{"compound": "Cl-terminated Si(100)-(2×1) (one Cl per dimer atom)", "system": "etch step (*O)(*Si)(*SiCl)SiCl + Cl2(g) → (*O)(*SiCl)SiCl2 + *SiCl (Cl2 breaking the Si-Si back bond; O inserted in one of its back bonds), 1.18 nm² cell", "method": "rev-vdW-DF2//r²SCAN+rVV10", "remark": "not checked against measurements", "relative energy of the product (separated reactants = 0) [eV]": -2.34}
{"compound": "Si2N2O", "space_group": "Cmc21", "system": "Sc on Si's site, charge 0, spin 1/2, about C1 symmetry, nucleus: O with 2 Si at 1.62 to 1.64 Å, 2.7 Å from the atom with the most spin", "method": "PBEsol on HSE06 geometries", "¹⁷O hyperfine coupling (A_xx + A_yy + A_zz)/3 [MHz]": -2.56, "anisotropic ¹⁷O hyperfine coupling constant b (A∥ = a + 2b) [MHz]": -5.39, "electric quadrupole interaction constant eQV_zz/h of O-17 [MHz]": -5.08, "Voronoi spin population of the atom [electrons]": 0.032}
{"compound": "clean Ta(110) surface", "system": "surface Ta atom (bonded to H and 10 Ta, and to C and Pt of the adsorbate; level with the adsorbate-free surface's top heavy atom) beside reacted Pt(MeCp)Me3 (split into C8H13Pt (on Ta) and CH3 (on Ta)), coverage 0.81 per nm²", "method": "RPBE ΔSCF on r²SCAN+rVV10 geometries", "remark": "its lab check passed, but had no case like this; other products may be lower", "Ta 4f7/2 BE (vs. E_F, one-point calibration to experiment) [eV]": 21.94, "XPS chemical shift of Ta 4f7/2 from the substrate component [eV]": 0.38}
{"compound": "unsupported 6-cation-layer (001) slab cleaved from ferroelectric o-Hf0.5Zr0.5O2 (Pca21)", "system": "polar axis c, Hf and Zr in alternate planes, 1×2 cell, with 2 × (OH⁻ added on the positive face and H⁺ added on the negative face), doped with 1 Ca for Hf and 1 O vacancy per 53 Å² cell, dopants in the outermost cation layer at the polarization's negative face", "method": "r²SCAN on r²SCAN+rVV10 geometries", "remark": "not checked against measurements; sensitive to the arrangement of H", "doping-induced change in the vacuum level difference (positive polar surface minus negative polar surface) [eV]": -0.82}
{"compound": "V_O near the a-HfO2/a-SiO2 interface, model 2", "system": "1.2 Å into the amorphous SiO2 from interface 1, total charge 0, reaction: Si-Si + H2 → Si-H + H-Si", "method": "RPBE", "remark": "one path at one site in one model; an end point may not be fully relaxed; may include a change elsewhere in the stack; the products have a lower arrangement; not checked against measurements", "reverse barrier [eV]": 1.76, "energy difference between final and initial states, E_f − E_i [eV]": 0.86}
{"compound": "Rh(111) clean surface", "system": "reaction NH3 → NH2* + H* (dissociative adsorption), 0.99 nm² cell", "method": "r²SCAN+rVV10", "remark": "r2SCAN+rVV10's magnetism here may be an artefact", "transition-state interatomic distance of the H–N bond broken in the reaction [Å]": 1.43, "lower limit of the transition-state imaginary frequency [cm⁻¹]": 1184}
{"compound": "tantalum trialuminide", "space_group": "I4/mmm", "system": "D022 structure, under a constant hydrostatic tension of 2 GPa, in shear on (001) along [010], other stresses relaxed, stress and strain counted from the hydrostatic state", "method": "r²SCAN", "remark": "not checked against measurements; approximate; only a few wavevectors were tested", "ideal strength (true stress, limited by phonon instability) [GPa]": 17.1, "engineering shear strain at which the crystal first becomes unstable [%]": 20.9}
{"compound": "amorphous Ga2O3", "system": "Ga atom (bonded to 4 O at 1.83 to 1.92 Å) (the lower in coupling of 2 such), defect-free, quenched sample 6", "method": "r²SCAN with semicore states", "remark": "such values missed their lab check; a learned potential made the glass; the sign means little, as η is near 1", "⁷¹Ga quadrupole coupling C_Q (eQV_zz/h) [MHz]": -20.1}
{"compound": "cleavage of Si3H8* into SiH3SiH2SiH2* + H* on a NiSi2(111) slab terminated by Si and pre-covered by 7.8 CO per nm²", "system": "1.15 nm² cell", "method": "r²SCAN+rVV10//rev-vdW-DF2", "remark": "the same calculation in rev-vdW-DF2 missed its lab check on clean surfaces' barriers; the layer has a lower arrangement that the search missed; the surface itself rearranges; counts from the reactant's rearranged layer; the top may be too high, as its layer is in a higher form than the reactant's; the layer is metastable; it binds differently on the clean surface", "transition-state energy relative to that on the clean surface, both referenced to the gas phase [eV]": -0.03}
{"compound": "cadmium telluride", "system": "arsenic–phosphorus defect pair (AsTe–PTe), charge +2", "method": "r²SCAN", "Bader charge on a single Te atom at 4.4 Å from the defect centre [e]": -0.58, "Bader charge on a single Cd atom at 4.8 Å from the defect centre [e]": 0.58, "Bader charge on a single Te atom at 5.0 Å from the defect centre [e]": -0.60, "Bader charge on a single Te atom at 5.3 Å from the defect centre [e]": -0.56, "Te Bader charge averaged over 2 atoms located 5.7 Å from the center of the defect [e]": -0.59, "Bader charge on a single Cd atom at 5.7 Å from the defect centre [e]": 0.56}
{"compound": "the reaction CH3CH(CH3)NCHCH3* → CH3CH(CH3)NCCH3* + H* on Al/Cu-terminated θ-CuAl2(101)", "method": "harmonic transition-state theory on optB88-vdW//rev-vdW-DF2", "remark": "the same calculation in rev-vdW-DF2 missed its lab check on barriers", "log10 k_fwd (s⁻¹) at 200 °C": 5.3, "log10 k_fwd (s⁻¹) at 300 °C": 6.7, "log10 k_fwd (s⁻¹) at 400 °C": 7.7, "common logarithm of the rate constant of the back reaction in s⁻¹ per site, at 300 °C and unit coverages": 6.1, "log10 of the reactive sticking probability at 300 °C": -0.3}
{"compound": "rhombohedral LaAlO3", "space_group": "R-3c", "system": "Hf on Al's site next to N on O's site, charge +2, atom: O with 1 N at 1.55 Å, 1 Al at 1.87 Å and 4 La at 2.47 to 3.22 Å, 1.5 Å from the defect", "method": "PBEsol ΔSCF on r²SCAN geometries", "remark": "such values missed their lab check; less sure, as charge may have moved towards the hole", "ΔBE(O 1s) vs. defect-free bulk [eV]": 2.37}
{"compound": "(Zn, Ta) co-doped SrHfO3 perovskite (1 Zn and 2 Ta on Hf sites per 8 f.u.)", "system": "lowest arrangement found, stress-free, space group P-1, pseudocubic axes a ≤ b ≤ c, single domain at 0 K and fixed strain", "method": "DFT-LDA", "remark": "the same calculation in r2SCAN+rVV10 missed its lab check", "lowest principal static dielectric constant": 28.7, "intermediate principal value of the static permittivity tensor": 30.9, "max. principal static k-value": 37.4}
{"compound": "Al_6 cluster on the clean RuAl(110) surface", "system": "unreacted with the surface", "method": "r²SCAN+rVV10", "remark": "this method missed its lab check; a larger cell may hold a lower, longer shape; the program warned about an electronic state; the slab's magnetism may be an artefact", "energy of the non-flat (heaped or upright) geometry referenced to the flat-lying geometry [eV]": 1.31}
{"compound": "monoclinic hafnium oxide", "system": "tin–yttrium defect pair (SnHf–YHf), charge +1, spin 1, about C1 symmetry, nucleus: Y with 7 O at 2.20 to 2.38 Å, part of the defect, 2.25 Å from the atom with the most spin", "method": "HSE", "remark": "the isotropic part lacks core polarization", "⁸⁹Y HFC principal value (smallest in magnitude) [MHz]": -1.36, "intermediate-magnitude principal value of the ⁸⁹Y hyperfine tensor [MHz]": -1.79, "⁸⁹Y principal hyperfine coupling constant (largest in magnitude) [MHz]": -5.59}
{"compound": "amorphous mixed oxide of indium, gallium and zinc in the atomic proportions 2:2:1", "system": "O atom (of a hydroxyl; neighbours Ga at 1.87 Å (which has 4 O), Ga at 2.05 Å (5 O); H at 0.997 Å; 1.0 Å from the defect) at interstitial H (charge +1; as a hydroxyl; nearest metals Ga at 2.2 Å, Ga at 2.5 Å, Ga at 2.7 Å, In at 2.8 Å and Ga at 3.3 Å)", "method": "r²SCAN with a full core hole", "remark": "such values missed their lab check; a learned potential made the glass", "E_onset(with defect) − E_onset(without defect) for the same atom's O K-edge absorption [eV]": 1.57, "defect-induced shift of the same atom's O K-edge absorption centroid [eV]": 0.96}
{"compound": "bare W(110) surface", "system": "ordered monolayer of the carboxylic acid C7H6O2 (R-COOH → RCOO* + ½ H2, R = phenyl)", "method": "r²SCAN+rVV10 on rev-vdW-DF2 geometries", "remark": "this kind of calculation missed its lab check; at one density or more, a carboxylate has bent over, and binds through its carbon too; at one density or more, a ring has leant over, and binds through its carbons", "most stable coverage by energy per molecule (among 3.54, 4.04 and 4.72) [molecules/nm²]": 4.04}
{"compound": "hydroxylated monoclinic ZrO2(-111), with 4.5 bridging OH per nm²", "system": "surface O atom (bonded to 3 Zr, and to C of the adsorbate; 0.6 Å below the adsorbate-free surface's top heavy atom) beside intact adsorbed hexafluorobutadiene, coverage 0.75 per nm²", "method": "PBEsol ΔSCF on r²SCAN+rVV10 geometries", "remark": "its lab check passed, but had no case like this", "O 1s core ionization energy (relative to the vacuum level of the surface with no adsorbate, calibrated using one experimental peak) [eV]": 536.85, "XPS chemical shift of O 1s from the substrate component [eV]": 2.02}
{"compound": "gaseous AlCpMe2", "system": "name: (cyclopentadienyl)dimethylaluminium", "method": "G0W0@ωB97X-D3(BJ)//ωB97X-D3(BJ)", "remark": "not checked against measurements", "ionisation energy of occupied level 14, counted from the highest, degenerate levels grouped [eV]": 27.5}
{"compound": "alpha-alumina", "space_group": "R-3c", "system": "chlorine–gallium defect pair (ClO–GaAl), charge 0, spin 1/2, about C1 symmetry, nucleus: O with 3 Al at 1.81 to 1.91 Å, 2.47 Å from the atom with the most spin", "method": "r²SCAN on HSE06 geometries", "remark": "this charge is never the stable one", "Voronoi spin population of the atom [electrons]": 0.022}
{"compound": "Q³ α-cristobalite SiO2(101) surface (4.9 SiOH nm⁻²)", "system": "band of the C-C stretch of CH bonded to two C and Mg (the lower in wavenumber of 2 such; one mode per cell) at the reacting site after the step O-SiMe3* + MgCp2 → O-Mg(C5H5)* + Si(C5H5)Me3 (earlier: SiMe3(NMe2) binds at O-H and loses NMe2 as HNMe2), 1.6 nm² cell", "method": "rev-vdW-DF2", "remark": "the product may have lower forms", "average length of the stretching bonds [Å]": 1.424}
{"compound": "initially bare Al(100), after adsorbing 0.8 N per nm²", "system": "1.27 nm² cell", "method": "r²SCAN+rVV10", "remark": "a rebuilt layer, which a real surface needn't reach", "mean net Bader charge on added N coordinated to 4 Al and lying more than 0.6 Å below at least one of them [e]": -2.58, "average d(N–Al) (added N bound to 4 Al, one or more of which sit over 0.6 Å above it) [Å]": 1.870}
{"compound": "initially clean Cu(111) surface with H at a coverage of 9.1 × 10¹⁴ cm⁻²", "system": "recoil ejection of CuH from the surface, kick along the outward normal to the group CuH as a whole with ligands that it shared with its neighbours, which has 9 Cu-Cu, 1 Cu-H and 2 H-Cu bonds to the surface and whose Cu lies 0.93 Å below the highest atom, 0.66 nm² cell at 0 K", "method": "r²SCAN", "mean length of the Cu-Cu bonds anchoring it to the surface, before the kick [Å]": 2.54, "Cu–H internuclear separation for the bond holding it to the surface before the recoil is applied [Å]": 1.74, "mean hydrogen-copper bond length to the surface before the kick [Å]": 1.72, "Cu-H bond distance internal to the group, pre-kick [Å]": 1.73, "net charge of the group from Bader analysis before the impulse [e]": -0.09, "Bader charge on the kicked Cu atom before the kick [e]": 0.17}
{"compound": "pristine Ge(100) in the p(2×2) buckled-dimer reconstruction after an uptake of 12.5 Cl atoms nm⁻²", "system": "recoil ejection of Cl from the surface, kick along the outward normal to the Cl atom, which has 1 Cl-Ge bond to the surface and is outermost, 1.28 nm² cell at 0 K", "method": "r²SCAN", "remark": "this method missed its lab check on differences between elements' cohesive energies", "single-point removal energy of neutral Cl with no geometry optimization [eV]": 3.56}
{"compound": "single Ti adatom at a close-packed step of Ag(100)", "method": "transition-state theory on RPBE with r²SCAN+rVV10's prefactor", "remark": "the same calculation in r2SCAN+rVV10 missed its lab check on barriers; the adatom is metastable, as it's lower once it enters or rearranges the surface", "hopping rate per path for step descent at 25 °C [s⁻¹]": 0.071, "hopping rate per path for step descent at 100 °C [s⁻¹]": 44, "hopping rate per path for step descent at 250 °C [s⁻¹]": 66000, "hopping rate per path for step descent at 400 °C [s⁻¹]": 3.8e+06}
{"compound": "zinc oxide", "system": "iridium replacing zinc (IrZn), charge +1, spin 1, about Cs symmetry, nucleus: O with 3 Zn at 1.96 to 2.04 Å and 1 Ir at 2.01 Å, 2.01 Å from the atom with the most spin, mean of 2 alike", "method": "HSE", "¹⁷O hyperfine coupling (A_xx + A_yy + A_zz)/3 [MHz]": -18.7, "anisotropic ¹⁷O hyperfine coupling constant b (A∥ = a + 2b) [MHz]": 5.84, "Voronoi spin population of the atom [electrons]": 0.146, "site-projected net spin of s character (PAW sphere) [electrons]": 0.005, "local p-channel spin population (PAW-sphere projection) [electrons]": 0.100}
{"compound": "Si-terminated TaSi2(10-12) surface with one Si atom at 0.4 Å depth replaced by H", "system": "H sits at the side of the vacancy, whose formation is included", "method": "rev-vdW-DF2", "z(H) − z(top atoms of clean surface) [Å]": -0.33, "shift of H from its lattice site [Å]": 1.68, "distance between H and the closest Ta atom [Å]": 1.96, "QTAIM charge of H [e]": -0.49, "max. host atom displacement [Å]": 0.16}
{"compound": "initially bare 4H-SiC(11-20), after adsorbing 29.8 H per nm²", "system": "1.07 nm² cell", "method": "r²SCAN+rVV10", "remark": "a rebuilt layer, which a real surface needn't reach", "mean Bader charge before the modification, lifted surface Si bonded to 2 H of the added atoms [e]": 2.74, "average Bader charge after modification on lifted surface Si bonded to 2 added H [e]": 2.84}
{"compound": "decomposition of surface-bound MoI4 to surface-bound MoI3 and I on Mo(110) with 10.7 coadsorbed H atoms per nm²", "system": "1.12 nm² cell", "method": "harmonic transition-state theory on rev-vdW-DF2", "remark": "this method missed its lab check on clean surfaces' barriers; it may split as it lands; the barrier may be too high, as the path starts above the reactants' lowest state; may be too fast, as any rise to the separated fragments isn't counted", "log10 k_fwd (s⁻¹) at 200 °C": 3.8, "log10 k_fwd (s⁻¹) at 300 °C": 5.3, "log10 k_fwd (s⁻¹) at 400 °C": 6.3}
{"compound": "O-vacancy defect in an a-In-Al-O film composition of In:Al = 2:1 (atomic)", "system": "10 sampled sites that can trap electrons, Fermi level at the conduction band minimum", "method": "HISS", "remark": "a learned potential made the glass; not checked against measurements", "share of sites most stable in charge state 0 [%]": 60, "share of sites most stable in charge state +2 [%]": 40}
{"compound": "Mg on the Hf sublattice at the 180° domain boundary on (100) in polar orthorhombic HfO2 (Pca2_1, No. 29)", "system": "with the tetragonal pattern reversed and the polar layers in register, charge -2, defect at (0, 0, 0) of the non-polar parent's cell, one defect per 51 Å² of wall", "method": "LDA on r²SCAN+rVV10 geometries", "remark": "not checked against measurements; uncorrected for its images' field, which can attract the wall", "defect–domain-wall binding energy (positive = attractive) [eV]": 0.319, "defect energy offset between the two domains, magnitude [eV]": 0.001}
{"compound": "silicon carbodiimide nitride", "space_group": "Aea2", "system": "cobalt replacing carbon (CoC)", "method": "r²SCAN with HSE06 band edges", "remark": "less sure for a partly filled d or f shell; an unsure finite-size correction; the carriers may be the host's own; a charge may not be stable; the host's gap may be too narrow; this method missed its lab check", "(2−/3−) level relative to the valence band maximum [eV]": 5.36, "(2−/3−) level's depth below the conduction band minimum [eV]": 0.41}